Simulation summary

Calculations on the rutile MoO2 (110) surface [P4_2/mnm] (9.8-Å-thick slab) with DFT-r2SCAN yield a density of states N(E) averaged over approximately E_F ± 0.2 eV of 0.305 states/eV per atom, a spin polarisation of the electronic states near the Fermi level of 97.43 % and a largest single-site spin moment (m_max) of 1.504 μ_B.

Calculations on the Zn7AuPt2 (11-20) surface [P3m1] (6.4-Å-thick slab) with vdW-DF3-opt1 (remark: doubtful) yield a density of states N(E) averaged over approximately E_F ± 0.2 eV of 0.415 states/eV per atom.

With DFT-HSE06, we obtain for the Ir3Y2LaMg3 (010) surface [Amm2] (18.8-Å-thick slab) a density of states N(E) averaged over approximately E_F ± 0.2 eV of 0.375 states/eV per atom.

Calculations on TaCs2F2Br4 [C2/m] with BEEF-vdW yield a density of states N(E) averaged over approximately E_F ± 0.2 eV of 0.534 states/eV per atom.